First-principles data

compound & symmetry & system & method & remark & result \\
\hline
Na2GeTeO6 & R3 & - & HSE & - & calculated direct band gap 5.08 eV \\
La2SrS3F2 & P4/nmm, no. 129 & - & r²SCAN & - & average surface energy of the equilibrium crystal shape 0.55 J m⁻²; fraction of the Wulff shape covered by the predominant {hkl} family 56 %; flatness of the crystal's equilibrium form 1.52; elongation of the equilibrium crystal shape 1; Wadell sphericity of the Wulff polyhedron 0.85; formation energy ΔEf for a 5 nm crystallite -3.061 eV/atom \\
HfO2: the (−111) surface of monoclinic HfO2 with 1 C, 1 O and 2 H added, structure 2343cc & - & - & our DFT code (PBEsol) & - & energy relative to the starting structure -1.17 eV \\
GdOI & Pmmn & - & r2SCAN+rVV10 & - & density 6.04 g/cm3; formation energy with respect to competing phases 135 meV atom⁻¹; atomisation energy per atom 5.72 eV/atom \\
α-Zn2V2O7 & C2/c & - & r²SCAN & - & density 3.95 g/cm3; formation energy with respect to competing phases -20 meV atom⁻¹; atomisation energy per atom 5.17 eV/atom \\
(0 1 0)-oriented Al2NiLa surface & Cmcm, no. 63 & - & PET-MAD & - & transition-state energy ETS for dissociative adsorption of NH3 (ML force field for both relaxation and energies) -0.24 eV; ΔE_ads of undissociated NH3 (relaxed and computed with an ML potential) -0.77 eV; E_ads(dissociated NH3, adjacent fragments, MLIP//MLIP) -1.95 eV \\
Ta6CN2 & P-31m & (20-21) surface & r²SCAN & - & WF 3.55 eV \\
Th5K2Si12 & Immm, no. 71 & - & GGA-PBE & - & formation energy from the elements -0.47 eV/atom \\
WS2 with 30% MoS2, doped with 10^19.5 cm⁻³ Nb and 10^18 cm⁻³ F, grown at 900 °C with anion share 1 and 10^−4 bar of hydrogen, annealed at 550 °C & - & - & VASP (PBEsol with hybrid band edges) & hydrogen from H2 or its compound with the anion, whichever gives it the lower chemical potential & decimal logarithm of the hole number density per cubic centimetre 18.27; acceptor transition level relative to the VBM 0.184 eV; supersaturation of the dopant 0.643 eV \\
In2NiY & Cmcm, no. 63 & - & r²SCAN & - & formation energy from the elements -0.54 eV/atom \\
AgTaF6 & P42/mcm & - & r²SCAN & - & magnetic moment 0.00 μB/atom \\
GaAs–GaP alloy (50% GaP) doped with Mg to 10^18.9 cm⁻³, grown at 1000 °C, anion share 0.8 and a hydrogen partial pressure of 10^−2 bar, with a post-growth anneal at 500 °C & - & - & VASP (PBEsol) & in holes, at the solubility limit & log10 of the doping limit per cubic centimeter 19.71 \\